Simulation summary

rev-vdW-DF2 predicts that NHN on N-terminated ε-TaN(10-11) has a nearest-neighbour N_ads–Ta_surf distance of 2.13 angstrom, an intra-adsorbate N–N bond length of 1.44 angstrom and a r(N–H) within the adsorbate of 1.03 angstrom.